Ba2HFBr2 [P-4m2] / WC / direction-averaged hole mass m_h (harmonic mean): 1.845 m0
RaTiO3 [Pm-3m] / r²SCAN+D3(BJ) / calculated VBM–CBM gap: 2.1 eV
ordered RbLiCdSe1.5S0.5 [C2] / r2SCAN meta-GGA / atomic volume: 26 Å3/atom
Sc5InN6 [P-3m1] / DFT (PBEsol) / lowest zone-centre optic mode frequency (negative when imaginary): 91.87 cm⁻¹
TaRuRhAl [I-4m2] / vdW-DF3-opt2 / atomic volume: 15 Å3/atom
K2NaInBr4 [P2/m] / DFT (PBEsol) (remark: without LO-TO splitting) / highest phonon wavenumber at q = 0 (without LO–TO splitting): 145 cm⁻¹
GaIn6N2As5 [R3m] / r²SCAN+SOC / near-Fermi-level density of states (DOS, window half-width ≈ 0.4 eV): 0.083 states/eV per atom
PbZn2HgSe2Te2 [Cm] / PET-OMat-S (machine-learned potential) / Voigt–Reuss–Hill shear modulus: 9.41 GPa / aggregate Young's modulus Y (VRH): 24.98 GPa / isotropic Poisson ratio (VRH): 0.327 / polycrystalline longitudinal sound velocity: 2.399 km/s / aggregate shear-wave velocity V_S: 1.217 km/s / Debye temperature derived from elastic moduli: 129.2 K